Sc₂Co₃Cu [No. 166] | r2SCAN | σ_abs/V for a small spherical nanoparticle in water at λ = 400–700 nm 15 μm²/μm³ | σ_abs/V for a small spherical nanoparticle in water at λ = 700–1350 nm 4.3 μm²/μm³
SrNiZr2N4 [Cmcm] | r2SCAN | distance between the nearest nickel and nitrogen atoms 1.92 Å | distance between the nearest zirconium and nitrogen atoms 2.14 Å | distance between the nearest strontium and nitrogen atoms 2.59 Å